Crystal, Symmetry, Case, Theory, Result, measured
Al₃GaN₄, No. 160, pressurized to 8 GPa, PBEsol, lowest q = 0 optical phonon frequency ν_opt (minus sign if imaginary) 123.8 cm^-1; Tr(κL)/3 at 300 K 148.0 W/mK; phonon thermal conductivity κph in the plane normal to c at 300 K 187.0 W/mK; average lattice thermal conductivity of the isotopically pure crystal at 300 K 155.2 W/mK, -
SnAgBaNaS₄, No. 82, pressurized to 3 GPa, PBEsol, "lowest q = 0 optical phonon frequency ν_opt (minus sign if imaginary) 36.03 cm^-1; orientationally averaged electronic relative permittivity εr,∞ 6.349; static refractive index n(0) averaged over directions 2.520; birefringence n∥ − n⊥ relative to the optic axis -0.163", -
PbCsCO₃F, No. 187, +1.5% equibiaxial strain in (0001), PBEsol+SOC, lowest q = 0 optical phonon frequency ν_opt (minus sign if imaginary) -53.03 cm^-1, -
RhLi₂O₂F, No. 164, -, r2SCAN, "lowest q = 0 optical phonon frequency ν_opt (minus sign if imaginary) 118.4 cm^-1; orientationally averaged electronic relative permittivity εr,∞ 4.659; static refractive index n(0) averaged over directions 2.158; birefringence n∥ − n⊥ relative to the optic axis -0.650", -
Hf₂SSe₂Te, No. 156, +1.5% uniaxial deformation along [112̄0], r2SCAN+D3(BJ), lowest q = 0 optical phonon frequency ν_opt (minus sign if imaginary) 19.95 cm^-1, -
AlAsO₄, No. 65, -, r2SCAN, "lowest q = 0 optical phonon frequency ν_opt (minus sign if imaginary) 181.3 cm^-1; orientationally averaged electronic relative permittivity εr,∞ 3.702; static refractive index n(0) averaged over directions 1.924", "AlAsO4 (trigonal, P3121): refractive index 1.596 (at 589.6 nm)"
Ga₂ZnSiAs₄, No. 121, +1% equibiaxial strain in (100), HSE06, lowest q = 0 optical phonon frequency ν_opt (minus sign if imaginary) 81.83 cm^-1, -
Sn₂P₂Te₅, No. 164, with the lattice vectors of Ge₂P₂Te₅, BEEF-vdW, lowest q = 0 optical phonon frequency ν_opt (minus sign if imaginary) -74.94 cm^-1, -
Sc₂O₂Se, No. 164, -, PBEsol, lowest q = 0 optical phonon frequency ν_opt (minus sign if imaginary) 149.8 cm^-1, -
LaKO₂, No. 166, -, PBEsol, lowest q = 0 optical phonon frequency ν_opt (minus sign if imaginary) 88.81 cm^-1; Tr(κL)/3 at 300 K 4.794 W/mK; phonon thermal conductivity κph in the plane normal to c at 300 K 5.986 W/mK; c-axis component of the lattice thermal conductivity tensor at 300 K 2.410 W/mK; average lattice thermal conductivity of the isotopically pure crystal at 300 K 4.810 W/mK, -
VHfSi₂O₇, No. 5, -, PET-OMat-S (machine-learned potential), lowest q = 0 optical phonon frequency ν_opt (minus sign if imaginary) 135.9 cm^-1, -
SnGe₃O₈, No. 10, -, PBEsol, lowest q = 0 optical phonon frequency ν_opt (minus sign if imaginary) 131.6 cm^-1; Tr(κL)/3 at 300 K 26.05 W/mK; average lattice thermal conductivity of the isotopically pure crystal at 300 K 27.06 W/mK, -
Hg₄Mg₂Se₅S, No. 8, +0.75% equibiaxial strain in (100), PBEsol, lowest q = 0 optical phonon frequency ν_opt (minus sign if imaginary) 23.53 cm^-1, -
ZnPt2In, Pmm2, on the lattice of MgPt2In, r2SCAN, lowest q = 0 optical phonon frequency ν_opt (minus sign if imaginary) 26.81 cm^-1, -
chalcopyrite AlGaN₂, -, -, PBEsol, lowest q = 0 optical phonon frequency ν_opt (minus sign if imaginary) 213.3 cm^-1; Tr(κL)/3 at 300 K 90.30 W/mK; phonon thermal conductivity κph in the plane normal to c at 300 K 88.26 W/mK; average lattice thermal conductivity of the isotopically pure crystal at 300 K 94.72 W/mK, -
Fe₂Y₂CSi₂, No. 12, pressurized to 1.5 GPa, PBEsol, lowest q = 0 optical phonon frequency ν_opt (minus sign if imaginary) 150.8 cm^-1, -
Mg₃Te₂Se, No. 71, -, r2SCAN+D3(BJ), lowest q = 0 optical phonon frequency ν_opt (minus sign if imaginary) 66.75 cm^-1, -
AlSiO₃, No. 162, -, r2SCAN, lowest q = 0 optical phonon frequency ν_opt (minus sign if imaginary) 275.0 cm^-1; Tr(κL)/3 at 300 K 59.30 W/mK; phonon thermal conductivity κph in the plane normal to c at 300 K 66.41 W/mK; c-axis component of the lattice thermal conductivity tensor at 300 K 45.08 W/mK, -
PtRhMoW, No. 47, -, PBEsol, lowest q = 0 optical phonon frequency ν_opt (minus sign if imaginary) 111.9 cm^-1; electron-phonon coupling parameter 0.502; electron mean free path at 300 K 7.325 nm, -
Co₂YGe₂, No. 139, +1.5% equibiaxial strain in (001), BEEF-vdW, lowest q = 0 optical phonon frequency ν_opt (minus sign if imaginary) 132.2 cm^-1, -
Cu₂BaO₂, No. 141, -, HSE06, lowest q = 0 optical phonon frequency ν_opt (minus sign if imaginary) 59.35 cm^-1, -
GaInCu₂Se₂S₂, No. 42, -1.5% uniaxial deformation along [010], PBEsol, lowest q = 0 optical phonon frequency ν_opt (minus sign if imaginary) 57.52 cm^-1, -
VNbSi, No. 129, -, MACE-MPA-0 (machine-learned potential), lowest q = 0 optical phonon frequency ν_opt (minus sign if imaginary) 101.2 cm^-1, -
AlNaSiO₄, No. 82, -, PET-MAD-S 1.6 (machine-learned potential), lowest q = 0 optical phonon frequency ν_opt (minus sign if imaginary) 135.5 cm^-1; Tr(κL)/3 at 300 K 5.866 W/mK; phonon thermal conductivity κph in the plane normal to c at 300 K 6.595 W/mK; c-axis component of the lattice thermal conductivity tensor at 300 K 4.409 W/mK; average lattice thermal conductivity of the isotopically pure crystal at 300 K 5.871 W/mK, "AlNaSiO4 (nepheline, P63): thermal conductivity 1.73 W/(m K) (295 K), thermal conductivity 1.75 W/(m K) (295 K)"